compound	symmetry	case	functional	remark	result
shorted capacitor of tetragonal (P4mm) BaTiO3 (001) on SrO-ended SrRuO3(001) and under TiN(001)	-	17 cation planes thick, ending in TiO2, cubic perovskite SrRuO3 and rock-salt TiN strained to fit the film, abrupt single-domain model, polarized away from the top interface, planes counted from the interface that the polarization points away from	r²SCAN+rVV10	not checked against measurements; the top electrode is strained by up to 6.1%	average cation charge from Bader analysis in cation layer 1 2.18 e; average cation charge from Bader analysis in cation layer 2 1.57 e; average cation charge from Bader analysis in cation layer 3 2.29 e; average cation charge from Bader analysis in cation layer 4 1.56 e; average cation charge from Bader analysis in cation layer 5 2.29 e; average cation charge from Bader analysis in cation layer 6 1.56 e
the gas-phase dissociation Ti(CH2tBu)Cl3⁻ → Ti(CH2tBu)Cl2 + Cl⁻	-	-	ωB97M-V//ωB97X-D3(BJ)	not checked against measurements	dissociation energy (T = 0 K) 2.96 eV
a-In–Ga–Zn–O with cation ratio In:Ga:Zn = 5:1:6	-	O atom (bonded to 1 In and 3 Zn; 3.26 Å from the defect) at an O vacancy with one H 2.1 Å away (charge -1; as H on metal; the missing O was bonded to 2 In and 2 Zn; the metals nearest to the vacant site are In at 1.4 Å, Zn at 2.2 Å, Zn at 2.6 Å, Zn at 2.7 Å and In at 2.7 Å)	LAK on r²SCAN geometries	such values missed their lab check; a learned potential made the glass; the structure isn't a minimum in HSE06; it may ionize in a larger cell; metals trap two of the electrons, and in HSE06 such forms are almost never as stable as charge +1	C_Q (e²qQ/h) of ¹⁷O 2.85 MHz
amorphous In-Ga-Zn oxide (In:Ga:Zn = 1:4:1)	-	Ga atom (bonded to 4 O at 1.81 to 1.90 Å) (the lower in coupling of 2 such), defect-free, quenched sample 5	DFT-r2SCAN	such values missed their lab check; a learned potential made the glass	C_Q (e²qQ/h) of ⁷¹Ga 9.8 MHz; EFG asymmetry parameter η 0.43
alpha-aluminum oxide	-	rhenium incorporated on the aluminum sublattice, net spin 0 μB at charge +4 and 1 μB at charge +3	DFT-HSE06	an unsure charge correction	generalised configuration coordinate offset ΔQ between the +4 and +3 charge states 1.19 amu^½ Å; ΔR<sub>max</sub> between charge states +4 and +3 0.11 Å
a shorted capacitor of polar (Pca21) Hf0.5Zr0.5O2 (001) between Ti-ended TiN(111) electrodes	-	8 cation planes thick, ordered alloy, rock-salt TiN strained to fit the film, abrupt single-domain model, polarization counted from cubic fluorite, with Ta in place of all the outermost cations and 1/2 O added for each outermost cation at its top interface, polarized away from the top interface	LDA on r²SCAN+rVV10 geometries	not checked against measurements; the film became distorted at an interface	electric field in the film perpendicular to the interfaces (positive in the polarisation direction) -4.9 MV/cm
wurtzite polymorph of GaN with P substituting for 2.08 of every 100 anions	-	stress-free, Ga48PN47 cell, single domain	DFT-PBEsol	the same calculation in r2SCAN+rVV10 missed its lab check	d33 2.6 pm/V; d31 -1.4 pm/V; d15 -3.1 pm/V; thin-film piezoelectric coefficient d33,f along c, substrate-clamped 1.91 pm/V
Ga-Zn-O in the amorphous phase (Ga:Zn at. ratio 2:1)	-	O atom (bonded to 1 Ga and 2 Zn; 3.34 Å from the defect) at an O vacancy holding one H (charge -1; as H on metal; the missing O was bonded to 3 Ga; nearest metals Ga at 1.7 Å, Ga at 1.8 Å, Ga at 2.2 Å, Zn at 2.9 Å and Ga at 3.1 Å)	LAK on r²SCAN geometries	such values missed their lab check; a learned potential made the glass; metals trap two of the electrons	C_Q (e²qQ/h) of ¹⁷O 5.18 MHz
Zr(NEtMe)4 adsorbed on β-Si3N4(0001) with 6.0 OH and 6.0 NH per nm²	-	coverage 0.67 per nm², reacted: ZrC12H33N4 (with H from the surface, on O)	RPBE-D3//r²SCAN+rVV10	not checked against measurements; the surface is metastable, as it has a lower form; other products may be lower	adsorption energy of the reacted state relative to the gas-phase molecule (negative if exothermic) -1.86 eV
clean GaN(10-10) surface	-	ordered monolayer of the alcohol C18H38O (R-OH → RO* + H*, R = octadecyl, H* on a surface anion), 4.06 molecules per nm², 2 per cell	optB88-vdW on rev-vdW-DF2 geometries	not checked against measurements	SAM formation energy per molecule vs the unfunctionalized surface and gas-phase precursor (negative if exothermic) -4.61 eV
wurtzite CdS	P63mc	Ca on Cd's site	r²SCAN+rVV10	-	Q<sub>Bader</sub>(Ca), q = 0 1.51 e
low-cristobalite SiO<sub>2</sub> (101) facet terminated by single silanols at 4.9/nm²	-	Sb atom (in C5H14OSbSiTe; bonded to O and Te, and to O of the surface) of the adsorbed product of the step O-Sb(OEt)2* + Te(SiMe3)2 → O-Sb(OEt)(Te(SiMe3))* + SiMe3(OEt) (earlier: Sb(OEt)3 binds at O-H and loses OEt as EtOH), coverage 0.61 per nm²	r²SCAN on r²SCAN+rVV10 geometries	the product may have lower forms; less sure, as electrons probably drifted into a level that the hole pulls down	Q<sub>Bader</sub> of Sb (final state, incl. core-hole charge) 1.64 e; adsorbate Bader electron gain in the core-hole state (overstates charge transfer) 0.20